First-principles data

crystal & space group & system & functional & remark & result \\
\hline
Pt$_2$NiCu$_3$ & C2/m, monoclinic & (100) face, 11.7 Å slab & hybrid DFT (HSE06) & doubtful: it includes the strain energy of another functional's geometry & surface energy σ 1.9 J m-2 \\
Fr$_3$Cu$_3$Sb$_2$ & R-3m, rhombohedral & - & hybrid DFT (HSE06) & - & heat of formation -0.3 eV atom⁻¹ \\
Ti$_2$AgAl$_3$ & P3m1, trigonal & (11-20) face, 7.3 Å slab & HSE12s & - & calculated bandgap energy 0.0 eV \\
Y$_5$SiSe$_5$ & C2/m, monoclinic & (100) face, 12.1 Å slab & HISS & - & electronic DOS in a window of about ±0.2 eV centered on the Fermi energy 0.246 states/eV per atom \\
KNaCuAs & P2$_1$/m, monoclinic & point defect $\mathrm{Ag_{Cu}}$, 1-in-8 replacement & DFT-PBEsol & - & substitution energy -0.1 eV \\
Y$_2$Sc$_5$AlN$_8$ & C2/m, monoclinic & - & hybrid DFT (HSE06) & - & calculated largest gap near E$_F$ 1.181 eV; calculated E$_{gap}$ (HOMO-LUMO) 1.181 eV \\
Na$_2$ZrSe$_3$ & C2/m, monoclinic & point defect $\mathrm{Mg_{Na}}$ (site 1 of 3), 1-in-12 replacement & DFT (r2SCAN) & - & a-axis length 6.959 Å; lattice parameter b 11.94 Å; c 7.134 Å; avg. dopant–NN distance (6 neighbors) 2.842 Å; relative change in mean atomic volume -2.088 % \\
SnZnTe$_2$ & P6$_3$mc, hexagonal & - & evGW0@PBEsol & - & calculated bandgap energy 0.5 eV \\
Ba$_2$OsH$_6$ & Fm-3m, cubic & (111) face, 13.8 Å slab & hybrid DFT (HSE06) & - & extent of the slab's atomic coordinates along the surface normal 11.49 Å; separation of the closest pair of atoms 1.736 Å \\
Bi3InO6 & R-3 & Tl substituting for In (site 2 of 2), 1 in 4 & DFT (r2SCAN) & - & a-axis length 10.37 Å; c 10.76 Å; avg. dopant–NN distance (6 neighbors) 2.273 Å; relative change in mean atomic volume 0.863 % \\
Y$_6$P$_5$As & C2/m, monoclinic & (010) face, 6.0 Å slab & hybrid DFT (HSE06) & - & calculated bandgap energy 0.0 eV \\
Co$_3$PtNi$_2$ & P3m1, trigonal & (11-20) face, 7.7 Å slab & DFT-PBEsol & - & E$_{vac}$ − E$_F$ 4.7 eV \\
Sc5ZrRh6 & Cmmm & - & PET-OMAD-S (machine-learned potential) & - & lowest optical phonon frequency at Γ (imaginary shown as negative) 106.2 cm⁻¹ \\
Nb$_3$Ag$_2$ & Fmmm, orthorhombic & - & optB88-vdW & - & calculated bandgap energy 0.0 eV \\
Ti$_2$Fe & I4/mmm, tetragonal & (110) face, 6.3 Å slab & DFT (LDA) & - & E$_{vac}$ − E$_F$ 4.1 eV \\
Mg4Zn4S5Se3 & P3m1 & Cu substituting for Zn (site 4 of 4), 1 in 12 & vdW-DF2 & doubtful: the moment doesn't fit the electron count, so bands are partly filled on this k-mesh & total spin magnetic moment of the cell 0.556 μB; maximum site-projected spin moment 0.166 μB \\
Ti$_6$NbMoC$_4$ & R3m, rhombohedral & neutral point defect $\mathrm{Nb_{Ti}}$ (site 2 of 2), relative to the pure elements, supercell of 24 atoms & optPBE-vdW & doubtful: it includes the strain energy of another functional's geometry & E$_f$ 0.4 eV \\
Co$_6$ZrSi$_4$ & P-6m2, hexagonal & - & DFT (r2SCAN) & - & electronic DOS in a window of about ±0.4 eV centered on the Fermi energy 0.594 states/eV per atom \\
NbW$_4$S$_8$Se$_2$ & Cm, monoclinic & neutral point defect $\mathrm{V_{W}}$ (next to 4 S and 2 Se), relative to the pure elements, supercell of 30 atoms & optB88-vdW & doubtful: it includes the strain energy of another functional's geometry & E$_f$ 5.3 eV \\
Sc4AsSbBi2 & P2/m & Sn substituting for Bi (site 1 of 2), 1 in 8 & SevenNet-l3i5 (machine-learned potential) & - & substitution energy 0.4 eV \\
GaAl$_4$N$_5$ & I-4, tetragonal & (100) face, 13.9 Å slab & hybrid DFT (HSE06) & - & calculated bandgap energy 2.0 eV \\
TaNb$_2$Al & P4/mmm, tetragonal & point defect $\mathrm{Zr_{Ta}}$, 1-in-8 replacement & DFT (r2SCAN) & - & substitution energy 0.4 eV \\
Sb$_2$Se$_2$Te & R3m, rhombohedral & point defect $\mathrm{Re_{Sb}}$ (next to 6 Se), with 12.5% rhenium & rVV10 & - & calculated E$_{gap}$ (HOMO-LUMO) 0.000 eV \\
B2 NiMn & Pm-3m & Bi substituting for Ni, 25% Bi & hybrid DFT (HSE06) & doubtful & electronic DOS in a window of about ±0.4 eV centered on the Fermi energy 0.147 states/eV per atom; spin polarization ratio near the Fermi energy 68.53 %; total spin magnetic moment of the cell 19 μB; maximum site-projected spin moment 4.253 μB \\